We ran r²SCAN on Bi2Rh7NiMg10 (space group I4/mmm, no. 139) (two solute atoms near each other) and found that its density of states within about 0.4 eV of the Fermi level is 0.444 states/eV per atom and its interaction energy of the pair (negative for attraction) is 0.044 eV.

We ran HSE06+D3(BJ) on a two-dimensional structure of TiCl3 (space group C2/c, no. 15) (1L nanosheet) and found that its largest spin moment on one atom is 0.878 μB.

We ran HSE on Ag(Cd) (site 3 of 4) in Zn2Cd4SeTe5 (space group P1, no. 1) (1 in every 8 substituted) and found that its theoretical widest gap near the Fermi level is 1.135 eV and its theoretical gap between filled and empty levels is 0.000 eV.

When the (0 0 1) facet of RhSrAs (space group P2_13, no. 198) (9.7-Å-thick slab) is calculated with r²SCAN, the mean distance to the nearest neighbour is 2.557 Å, the distance between the film's outermost nuclei is 8.137 Å and the shortest distance between two atoms is 2.326 Å.

We ran r2SCAN+rVV10 on As(Ti) in tetragonal TiPbO3 (space group P4mm, no. 99) (1 in every 8 substituted) and found that its net spin moment of the cell is 1 μB and its largest spin moment on one atom is 0.169 μB.

When the (1 0 0) facet of AlPdRhZr (space group I-4m2, no. 119) (4.1-Å-thick slab) is calculated with GGA-PBEsol, the density of states within about 0.2 eV of the Fermi level is 0.651 states/eV per atom.

When Co(Fe) in FeRuP2 (space group Pmc2_1, no. 26) (1 in every 8 substituted) is calculated with GGA-PBEsol, the density of states within about 0.4 eV of the Fermi level is 0.497 states/eV per atom, the net spin moment of the cell is 0.000 μB, the largest spin moment on one atom is 0.000 μB and the spin polarisation near the Fermi level is -1.62 %.

We ran TASK on Si(Ga) (site 4 of 6) in Ga3P2As (space group P3m1, no. 156) (1 in every 18 substituted) and found that its theoretical widest gap near the Fermi level is 1.609 eV and its theoretical gap between filled and empty levels is 0.000 eV.

We ran GGA-PBEsol on the (10-10) facet of AuAg3Se2 (space group R32, no. 155) (6.3-Å-thick slab) and found that its mean distance to the nearest neighbour is 2.520 Å, its distance between the film's outermost nuclei is 5.169 Å and its shortest distance between two atoms is 2.445 Å.

When a neutral Mn-on-P antisite (site 1 of 3) in La2MnIr3P4 (space group P-4m2) (30-atom cell) is calculated with HSE, the density of states within about 0.4 eV of the Fermi level is 0.346 states/eV per atom, the spin polarisation near the Fermi level is 1.94 %, the net spin moment of the cell is 15.22 μB and the largest spin moment on one atom is 4.018 μB.

When the (1 1 0) facet of In2SbSe (space group P4/mmm, no. 123) (14.8-Å-thick slab) is calculated with r²SCAN (remark: doubtful), the work function is 4.40 eV.

When Zn(Cu) in Cu2RhBa2 (space group R-3m, no. 166) (1 in every 14 substituted) is calculated with r²SCAN, the lattice constant a is 4.341 Å, the lattice constant c is 28.43 Å, the mean distance from the doped site to its 10 nearest neighbours is 2.863 Å and the change in volume per atom is 0.371 %.